DFT results

[PET-OMat-S (machine-learned potential)] In₃Pd (Cmcm): bulk modulus = 40 GPa